Simulation summary

Calculations on ZrTi3Ni4Ge4 (P-43m) with DFT-HSE06 yield a density of 6.927 g/cm3, an average distance from each atom to its closest neighbor of 2.438 Å, a lattice constant a of 5.669 Å, a mean Ti–neighbor distance (4 nearest neighbors) of 2.438 Å and a mean Zr–neighbor distance (4 nearest neighbors) of 2.507 Å.

With r2SCAN+D3(BJ)-ATM, we obtain for a sulfur-on-nitrogen substitution (SN) (next to 4 Sc) in ordered Sc0.5Al0.5N (R3m) (1/16 substitution) a cell spin magnetic moment of 1 Bohr magnetons and a highest spin magnetic moment among all atomic sites of 0.106 Bohr magnetons.